Simulation summary

Compound; Space group; System; Theory; Energy of formation for net charge +1 with the electron chemical potential at the VBM [eV]; Energy of formation for net charge 0 with the electron chemical potential at the VBM [eV]
stannite CdCu₂SiTe₄; I4̄2m, no. 121; Cd-on-Cu antisite, growth conditions most conducive to defect formation; r2SCAN+rVV10 with HSE06 band edges; 0.08; 1.36